[ωB97M-V/SMD//B3LYP-D4] aqueous OH⁻ etching of the Ge-O bond of GeH3-OH, explicit solvation by 3 further H2O, 1 mol dm⁻³ etchant, by an associative mechanism (remark: this method missed its lab check): free energy of activation ΔG_act (25 °C, max. rise from reactants or any prior minimum) = 39.1 kJ mol⁻¹, decadic logarithm of the Eyring–Polanyi rate per bond in s⁻¹ at 25 °C with etchant at 1 mol dm⁻³ = 5.9, dilute-limit log k at 25 °C (k = second-order Eyring rate constant per bond in M⁻¹ s⁻¹) = 5.9
[rev-vdW-DF2//r2SCAN+rVV10] rearranged form of bare C54-TiSi2(001), after adsorbing 5.1 Br per nm², periodic surface cell, 1.57 nm² in area (remark: a rebuilt layer, which a real surface needn't reach): WF = 5.66 eV, ΔΦ relative to the unmodified surface = 1.07 eV
[PBEsol on r2SCAN geometries] V2N (P-31m, no. 162), N-site Ir, energetically preferred site among the inequivalent ones (remark: not checked against measurements): solution energy of Ir relative to bulk Ir and N2 = 6.72 eV
[PBE0-D3(BJ)//ωB97X-D3(BJ)] the gas-phase ion-pair formation e⁻ + GeMe3(dmp) → GeMe2(dmp)⁺ + CH3⁻ + e⁻, dmp: 3-dimethylaminopropyl (remark: not checked against measurements): thermochemical onset at 0 K = 7.44 eV